HSE06 band edges on the r²SCAN+rVV10 line-up predicts that a BaTiO<sub>3</sub>(001) thin-film capacitor (polar tetragonal P4mm phase) with Ru-terminated RuAl(001) electrodes at zero bias (short circuit) (17-cation-layer film, BaO termination, CsCl-structured RuAl strained to the film lattice, abrupt monodomain model) (remark: this method missed its lab check; the electrode is strained by up to 5.9%; carriers spilled into the film in r2SCAN+rVV10, so barriers and fields reflect a pinned band edge, not the interface) has an electron barrier (interface that the polarization points away from) of 0.42 eV, an electron barrier (interface that the polarization points toward) of 0.21 eV, a hole barrier (interface that the polarization points away from) of 2.91 eV and a hole barrier (interface that the polarization points toward) of 3.12 eV.

RPBE gives an adsorbed Ru monomer at a type-B step (triangular microfacet) on Co(0001) a distance to the nearest Co atom (at the step's foot) of 2.44 Å, a Bader charge (at the step's foot) of -0.19 e and a magnitude of its Hirshfeld spin moment (at the step's foot) of 1.85 μB.

r²SCAN+rVV10 gives wurtzite ZnO with Mg on 33.3% of the cation sites ((0001) film at +1% biaxial strain, one quasi-random Zn32Mg16O48 cell, single domain) (remark: not checked against measurements) an elastic constant C11 of 204 GPa, an elastic constant C12 of 120 GPa, an elastic constant C13 of 108 GPa, an elastic constant C33 of 173 GPa and an elastic constant C44 of 46 GPa.

DFT-r2SCAN predicts that a Ga atom (bonded to 5 O; 3.81 Å from the defect) at interstitial H (charge -1; as a hydroxyl; nearest metals Ga at 2.4 Å, Ga at 2.4 Å, Zn at 2.9 Å, Ga at 2.9 Å and Ga at 3.3 Å) in amorphous Ga-Zn-O with Ga:Zn = 5:1 (remark: not checked against measurements; a learned potential made the glass; metals trap two of the electrons, and in HSE06 such forms are almost never as stable as charge +1; without the cell's charged background, about 0.2 eV higher per unit of positive charge; with the core hole its sign may differ) has an initial-state Ga 1s binding-energy shift (relative to its element's mean in the defect-free film) of -0.22 eV and an initial-state Ga 1s binding-energy shift (relative to the same atom without the defect) of 0.16 eV.

r²SCAN+rVV10 predicts that a slab model of the tetragonal Hf<sub>0.5</sub>Zr<sub>0.5</sub>O<sub>2</sub> (001) surface (P42/nmc, free-standing, 8 cation layers) (clean slab, Hf and Zr on alternating planes, indexed to a 3.6 × 3.6 × 5.2 Å bulk cell) (remark: not checked against measurements) has a surface energy (mean of both faces) of 1.7 J/m2, an energy relative to the bulk monoclinic (P21/c) phase of 435.5 meV per cation, an energy of the crystal that it was cut from relative to the bulk monoclinic (P21/c) phase of 94.5 meV per cation and a magnitude of the difference between its faces' vacuum levels of 0.00 eV.

RPBE//rev-vdW-DF2 gives CH<sub>2</sub>N on Ru/Si-terminated RuSi(110) (CsCl prototype) (remark: the same calculation in rev-vdW-DF2 missed its lab check) a formation energy (against CH4(g), NH3(g) and H2(g)) of 1.96 eV.

DFT-r2SCAN predicts that a Zn atom (bonded to 4 O; 3.89 Å from the defect) at interstitial H (charge -1; as a hydroxyl; nearest metals Ga at 2.5 Å, Ga at 2.6 Å, Zn at 2.6 Å, Ga at 2.8 Å and Zn at 2.9 Å) in amorphous InGaZnO4 (cooled at 270 K/ps) (remark: not checked against measurements; a learned potential made the glass; it may ionize in a larger cell; metals trap two of the electrons, and in HSE06 such forms are almost never as stable as charge +1; without the cell's charged background, about 0.2 eV higher per unit of positive charge; with the core hole its sign may differ) has an initial-state Zn 1s binding-energy shift (relative to its element's mean in the defect-free film) of 0.38 eV and an initial-state Zn 1s binding-energy shift (relative to the same atom without the defect) of 0.38 eV.

transition-state theory on CCSD(T)//PBE0-D3(BJ) predicts that the gas-phase reaction SiH3(OiPr) → SiH2 + iPrOH (remark: not checked against measurements) has a log10 of the high-pressure rate constant in s⁻¹ (200 °C) of -22.1, a log10 of the high-pressure rate constant in s⁻¹ (300 °C) of -15.9 and a log10 of the high-pressure rate constant in s⁻¹ (400 °C) of -11.6.

r²SCAN+rVV10 gives a vacuum-separated ZrO<sub>2</sub> (001) slab containing 6 cation planes and constructed from the non-centrosymmetric orthorhombic structure (space group Pca2_1) (bulk P ∥ c, 1 HCl/face taken up in a 27 Å² cell, P+ and P− faces as cut) (remark: not checked against measurements; the film left that phase as it relaxed, and what it became depends on the search; rough, as the bare film leaves this phase) an energy change from the bare film (per HCl taken up, negative if favorable) of -1.852 eV.

DFT-r2SCAN predicts that an added Si atom (bonded to 1 O at 1.67 Å and 3 N at 1.76 to 1.84 Å; 0.4 Å outside the electrode's outer plane) at Si on Ti's site (0.4 Å outside the electrode's outer plane) in a stack of monoclinic HfO2(010) between TiN(001) electrodes with 3.7 more O per nm² (remark: one small model of the interface) has a Bader charge of Si (ground state) of 3.13 e.

transition-state theory on rev-vdW-DF2//r²SCAN+rVV10 gives the reaction O-H* + SiH3(NiPr2) → O-SiH2(NiPr2)* + H2 (SiH3(NiPr2) = (diisopropylamino)silane) on a-SiO<sub>2</sub> with a surface OH coverage of 4.1 per nm² (surface cell area 1.45 nm², p = 10 Pa) (remark: this method missed its lab check on sticking probabilities; one patch of a glass that a learned potential made; the adsorbed and transition states count from slightly different forms of the surface; the slab has a lower form; with estimated vibrations) a log10 of the rate constant of the reaction from the adsorbed state in s⁻¹ (250 °C) of -2.9.

DFT-r2SCAN predicts that an In atom (bonded to 5 O; to 6 O without the defect; 2.56 Å from the defect) at an O vacancy (charge +2; the missing O was bonded to 2 In and 2 Zn; nearest metals In at 2.2 Å, Zn at 2.3 Å, Zn at 2.4 Å, In at 2.6 Å and Zn at 3.4 Å) in amorphous In-Zn-O with In:Zn = 1:2 (remark: such values missed their lab check, which had only other elements; a learned potential made the glass; includes a lasting rearrangement of the glass) has a quadrupole coupling C_Q of ¹¹⁵In of -219 MHz and a field-gradient asymmetry η of 0.85.

DFT-r2SCAN predicts that a freestanding 1.17-nm-thick (110)-oriented thin film of Ta (elemental tantalum) (space group No. 229) (5-atomic-layer slab, ordered O adsorption on the top side at a coverage of 6.5 × 10¹⁴ atoms/cm², conduction along [001] at 300 K) (remark: not checked against measurements) has a ballistic conductance per width (Fermi level shifted by -0.2 eV) of 20.7 G₀/nm, a ballistic conductance per width (Fermi level shifted by -0.1 eV) of 20.4 G₀/nm, a ballistic conductance per width (Fermi level shifted by +0.1 eV) of 19.3 G₀/nm and a ballistic conductance per width (Fermi level shifted by +0.2 eV) of 19.0 G₀/nm.

rev-vdW-DF2 gives Ni(dmap) adsorbed on Ni/Si-terminated NiSi(010) (axes b < a < c) (dmap: 1-dimethylamino-2-propoxide) a net Bader charge on the adsorbate of -0.82 e, a work function change on adsorption (one adsorbate per 1.16 nm²) of -1.22 eV and a highest harmonic wavenumber of the adsorbate of 3044 cm-1.

RPBE//r²SCAN+rVV10 predicts that the reaction GeCl2(g) → GeCl2* (addition to dangling bonds; the Ge atom bridges the two sites) at two neighbouring atoms of a step's edge (bare Si and bare Si) on otherwise H-covered Si(001)-2×1 with unrebonded SB steps (4.73 nm² cell) (remark: not checked against measurements; its electronic state is in doubt; one of the step's bonds has already formed) has an adsorption energy before reaction (negative if bound) of -0.41 eV.

HSE06 ΔSCF on r²SCAN geometries gives an O atom (of a hydroxyl; neighbours Ga at 1.90 Å (which has 4 O), Ga at 1.96 Å (4 O); H at 0.991 Å; 0.99 Å from the defect) at interstitial H (charge -1; as a hydroxyl; nearest metals Ga at 2.4 Å, Ga at 2.5 Å, Ga at 2.5 Å, Ga at 2.7 Å and In at 3.3 Å) in amorphous indium gallium zinc oxide with an atomic ratio of In:Ga:Zn = 1:3:2 (remark: a learned potential made the glass; it may ionize in a larger cell; metals trap two of the electrons, and in HSE06 such forms are almost never as stable as charge +1; without the cell's charged background, about 0.2 eV higher per unit of positive charge) a core-level O 1s binding-energy shift (relative to its element's mean in the defect-free film) of 1.32 eV.